DFT results

Formula & Symmetry & Method & Remark & Enthalpy of formation [eV atom⁻¹] \\
\hline
BaCuPTe$_{4}$ & I$\bar{4}$, tetragonal & PBEsol+D3(BJ) & doubtful: it relaxed to a cell whose proportions differ from the given one's by over 8% & -0.29 \\
Ni$_{7}$AlGe$_{2}$ & I4/mmm, tetragonal & GGA-PBEsol & - & -0.30 \\